Calculated properties

Compound  Symmetry  Case  Theory  Result
FeCo$_{3}$Pt (010) surface  P2$_{1}$/m, #11  t$_{film}$ = 3.6 Å  PBEsol+DMFT  maximum long-time d-shell magnetic moment in the paramagnetic phase 2.882 μB; largest instantaneous d-shell moment m$_{inst}$ 2.999 μB
MgLaNi$_{2}$Si$_{2}$ (11-20) surface  P-3m1, #164  t$_{film}$ = 8.2 Å  PBEsol+DMFT  maximum long-time d-shell magnetic moment in the paramagnetic phase 0.064 μB; largest instantaneous d-shell moment m$_{inst}$ 0.959 μB; quasiparticle mass renormalization 1.122